Calculated properties

Compound, Case, Method, Remark, Result
(100) silicon with a 2×1 dimer reconstruction and every dimer atom singly Cl-terminated, "etch step (*Si)2(*SiCl)SiCl + H2O(g) → (*Si)2SiCl(OH) + *SiHCl (H2O breaking the Si-Si dimer bond), periodic slab with a lateral area of 1.18 nm²", transition-state theory on HSE06-D3(BJ)//r2SCAN+rVV10 with a ωB97M-V cluster correction, r2SCAN+rVV10 missed its lab check on barriers, log₁₀ of the barrier-crossing rate (s⁻¹ per free site) from the gas phase at 25 °C and 1 Torr -18.6; log₁₀ of the barrier-crossing rate (s⁻¹ per free site) from the gas phase at 250 °C and 1 Torr -9.7; log₁₀ of the barrier-crossing rate (s⁻¹ per free site) from the gas phase at 600 °C and 1 Torr -4.8
low-cristobalite SiO2(101) carrying 4.9 single silanol (≡Si–OH) sites per nm², "etch step (*O)3SiF + H2S(g) → (*O)2SiF(SH) + *OH (H2S breaking the Si-O back bond), periodic slab with a lateral area of 1.63 nm²", transition-state theory on rev-vdW-DF2//r2SCAN+rVV10, r2SCAN+rVV10 missed its lab check on barriers, log₁₀ of the barrier-crossing rate (s⁻¹ per free site) from the gas phase at 25 °C and 1 Torr -21.6; log₁₀ of the barrier-crossing rate (s⁻¹ per free site) from the gas phase at 250 °C and 1 Torr -11.5; log₁₀ of the barrier-crossing rate (s⁻¹ per free site) from the gas phase at 600 °C and 1 Torr -6.0; log₁₀ of the surface reaction rate constant k (s⁻¹) from the adsorbed state at 25 °C -18.7; log₁₀ of the surface reaction rate constant k (s⁻¹) from the adsorbed state at 250 °C -5.7; log₁₀ of the surface reaction rate constant k (s⁻¹) from the adsorbed state at 600 °C 1.2